DFT results

With optPBE-vdW, we obtain for an ultrathin sheet of TiSn₂TaS₈ (P2/m) (1L) (remark: doubtful: the cells may differ in a second way, such as a distortion that only some of them made, so their differences needn't come from the stated change) a work function of 5.95 eV.
Calculations on Cu₃Al₂InSe₆ (C2) with optB88-vdW yield a calculated energy gap of 0.43 eV.
Calculations on the neutral point defect As_{In} (next to 3 As and 1 P) in In₃P₂As (P6₃mc) (36 atoms per supercell, pure elements as reference) with hybrid DFT (HSE06) (remark: doubtful: it includes the strain energy of another functional's geometry) yield an energy of formation of 2.13 eV.
With hybrid DFT (HSE06), we obtain for Pd substituting for Ti in TiAu4 (C2/m) (1 in 6) an electronic density of states near the Fermi level (within about 0.4 eV) of 0.292 states/eV per atom.
With r²SCAN+SOC, we obtain for a (110)-oriented Mg₄La₂AuAg surface (Amm2) (thickness t = 9.9 Å) a work function of 3.45 eV.
Calculations on the neutral point defect V_{Pb} in BaPb₂S₃ (P3̄m1) (24 atoms per supercell, pure elements as reference) with AM05 (remark: doubtful: it includes the strain energy of another functional's geometry) yield an energy of formation of 2.92 eV.
Calculations on As substituting for Sn in Pt2Zn3Sn2 (P63/mmc) (1 in 12) with hybrid DFT (HSE06) yield an electronic density of states near the Fermi level (within about 0.4 eV) of 0.232 states/eV per atom.
Calculations on a (100)-oriented KCd₂F₅ surface (Immm) (thickness t = 8.7 Å) with hybrid DFT (HSE06) yield a calculated energy gap of 5.20 eV.